First-principles data

Lu2BiO2 (space group I4/mmm) by DFT (r2SCAN) → ΔH_f -2.87 eV atom⁻¹
Ti3O5 (space group C2/m) by r2SCAN+rVV10 → ΔH_f -3.28 eV atom⁻¹; vs experiment: formation enthalpy = -2461 kJ/mol (monoclinic, 298 K)